1. first transition state in the aqueous oxidation of the Si-H bond of Si(SiH3)(PH2)(OH)-H (a cluster model of silicon with phosphorus) by peracetic acid, 3 further explicit waters, etchant at 1 mol/L, multistep oxidation; at this point: Si-O forms and 2 H transfers: B3LYP-D4/C-PCM Si–H(leaving group) distance 1.489 angstrom, abs(ν_imag) 73 1/cm, Si···O distance for the bond being formed 2.185 angstrom, angle between the incoming and leaving groups at the reaction center 72 degrees
2. gaseous SiHEt2, name: diethylhydridosilicon: ωB97X-D3(BJ) distance between the central Si atom and a coordinating H atom 1.499 angstrom, distance between the central Si atom and a coordinating C atom 1.885 angstrom, θ_C-Si-C 111 degrees, C–Si–H valence angle 110 degrees
3. insertion SiH(CH₃)₃(g) + SiH₂(g) → CH₃Si(CH₃)₂SiH₃(g): ωB97X-D3(BJ) Si···H separation in the product after cleavage of this bond 3.19 angstrom, BO_Mayer(Si–H) of the broken bond in the product 0.00, Si-Si distance (new bond in the product) 2.33 Å, Si-Si Mayer bond order (new bond in the product) 0.93, length of the new silicon–hydrogen bond in the reaction product 1.49 angstrom, Mayer bond order of the product's new silicon–hydrogen bond 0.95
4. transition state of the gas-phase reaction MoOCl4 + SiH(OSiH3)3 → MoH(OSi(OSiH3)3)Cl4, singlet path; second reactant: a molecular model of a hydride; surface modeled: silica: ωB97X-D3(BJ) r_Si–H (breaking bond) 1.77 angstrom, Mayer bond order of the scissile silicon–hydrogen bond 0.25, incipient Mo–H bond distance 1.68 angstrom, Mayer's bond order for the nascent molybdenum-hydrogen bond 0.61, incipient Si–O bond distance 2.11 angstrom, Mayer's bond order for the nascent silicon-oxygen bond 0.40
5. intermediate in the aqueous cleavage of the Si-H bond of Si(OSiH3)(SiH3)2-H (a cluster model of silicon's native oxide) by OH⁻, 3 further explicit waters, etchant at 1 mol/L, associative path; at this point: adduct: B3LYP-D4/C-PCM Si–H(leaving group) distance 1.484 angstrom
6. the first transition state in the aqueous cleavage of the Si-H bond of Si(GeH3)3-H (a cluster model of SiGe) by F⁻, 3 further explicit waters, etchant at 1 mol/L, associative path; at this point: Si-F forms: B3LYP-D4/C-PCM Si–H(leaving group) distance 1.483 angstrom, abs(ν_imag) 97 1/cm, Si···F distance for the bond being formed 2.253 angstrom, angle between the incoming and leaving groups at the reaction center 80 degrees
7. transition state for gas-phase oxidative addition of SiH₄ to RhCl(CO) to give RhH(SiH₃)Cl(CO), along the triplet reaction coordinate: ωB97X-D3(BJ) r_Si–H (breaking bond) 3.57 angstrom, Mayer bond order of the scissile silicon–hydrogen bond 0.00, incipient Rh–Si bond distance 2.32 angstrom, Mayer's bond order for the nascent rhodium-silicon bond 0.96, incipient Rh–H bond distance 1.67 angstrom, Mayer's bond order for the nascent rhodium-hydrogen bond 0.82